First-principles data

Calculations on Ce-doped antipolar orthorhombic Pbca ZrO2 with 6.25% of the cation sites occupied by Ce (+3% biaxial strain relative to the polar phase's (001) plane, lowest-energy orientation for this phase, one Zr30Ce2O64 SQS cell) with r²SCAN+rVV10 yield an average Bader charge of Ce of 2.41 e, an average Bader charge of Zr of 2.69 e and an average Bader charge of O of -1.33 e.

With r²SCAN+rVV10, we obtain for Ce-substituted Pca2₁ ZrO2, 12.5% of cation sites (+2% biaxial strain relative to the polar phase's (001) plane, lowest-energy orientation for this phase, one Zr28Ce4O64 SQS cell) an average Bader charge of Ce of 2.42 e, an average Bader charge of Zr of 2.69 e and an average Bader charge of O of -1.33 e.